{"formula": "low-density amorphous structure of InGaZnO4 at 4.75 grams per cubic centimetre", "case": "metal with a share of the trapped electrons at an O vacancy holding one H (charge -1; with two electrons trapped on metals)", "xc": "LAK on r2SCAN geometries", "remark": "such values missed their lab check, which had only other elements; a learned potential made the glass; some sites may ionize in a larger cell; some sites aren't minima in HSE06; some sites include a lasting rearrangement of the glass; most sites are probably less stable than at charge +1", "26-site mean of the magnitude of C_Q = eQV_zz/h for In-115 where the atom in question is In [MHz]": 286, "min. absolute ¹¹⁵In QCC (C_Q, 26 In sites) [MHz]": 110, "¹¹⁵In nuclear quadrupole coupling constant C_Q (absolute value, maximum over 26 indium sites) [MHz]": 437, "1σ scatter of absolute ¹¹⁵In C_Q values over 26 sites occupied by In [MHz]": 92, "¹¹⁵In NMR quadrupolar coupling magnitude abs(C_Q), averaged over the 5 sites with 2 In–O bonds each [MHz]": 354, "¹¹⁵In NMR quadrupolar coupling magnitude abs(C_Q), averaged over the 9 sites with 3 In–O bonds each [MHz]": 322}
{"formula": "amorphous oxide with a metal composition of In:Ga:Zn = 10:1:1", "case": "metal with a share of the trapped electrons at an O vacancy (charge 0)", "xc": "HSE06 on r2SCAN geometries", "remark": "such values missed their lab check, which had only other elements; a learned potential made the glass; most sites may ionize in a larger cell; some sites include a lasting rearrangement of the glass", "¹¹⁵In NMR quadrupolar coupling magnitude abs(C_Q), averaged over the 9 sites with 5 In–O bonds each [MHz]": 169}
{"formula": "non-crystalline In-Zn oxide of metal composition In:Zn = 1:1", "case": "metal atom (of those within 4 Å) whose 1s level changes most at an O vacancy (charge +2)", "xc": "r2SCAN", "remark": "such values missed their lab check, which had only other elements; a learned potential made the glass; some sites aren't minima in HSE06; some sites include a lasting rearrangement of the glass", "7-site mean of the magnitude of C_Q = eQV_zz/h for In-115 where the atom in question is In [MHz]": 262, "min. absolute ¹¹⁵In QCC (C_Q, 7 In sites) [MHz]": 176, "¹¹⁵In nuclear quadrupole coupling constant C_Q (absolute value, maximum over 7 indium sites) [MHz]": 397, "1σ scatter of absolute ¹¹⁵In C_Q values over 7 sites occupied by In [MHz]": 78}